According to r2SCAN+U, Ca3Co2O5 [Amm2] has a density of 4.04 g/cm3 and a ΔE vs. competing phases of 57 meV atom⁻¹.
According to r²SCAN, Fe4Rh3Pt [I4/mmm] has a density of 11.20 g/cm3, a ΔE vs. competing phases of 50 meV atom⁻¹, an atomisation energy per atom of 5.29 eV/atom and a density of states at the Fermi level of 0.64 per eV per atom.
At the r²SCAN level, K3CoH6 [Fm-3m] shows a density of 2.25 g/cm3 and an atomisation energy per atom of 2.43 eV/atom.
According to r²SCAN, Zr4RhSi4 [C2/m] has a density of 6.25 g/cm3, an atomisation energy per atom of 6.25 eV/atom and a density of states at the Fermi level of 0.309 per eV per atom.
At the r2SCAN+rVV10 level, Co2ZrSe3 [P2_1/m] shows a density of 6.25 g/cm3, a ΔE vs. competing phases of 194 meV atom⁻¹, an atomisation energy per atom of 4.70 eV/atom and a density of states at the Fermi level of 0.06 per eV per atom.
At the r²SCAN level, MgSiO3 [P6_3/mmc] shows a density of 3.59 g/cm3, a ΔE vs. competing phases of 302 meV atom⁻¹ and an atomisation energy per atom of 5.75 eV/atom. In the lab, MgSiO3 (enstatite, Pbca) shows a density of 3.2 g/cm³ (298 K).
According to r2SCAN+rVV10, MgGeAs2 [P2_12_12_1] has a density of 4.01 g/cm3 and an atomisation energy per atom of 3.27 eV/atom.
According to r²SCAN, Hf2NbFe [R-3m] has a density of 11.35 g/cm3, a ΔE vs. competing phases of 71 meV atom⁻¹, an atomisation energy per atom of 5.98 eV/atom and a density of states at the Fermi level of 0.76 per eV per atom.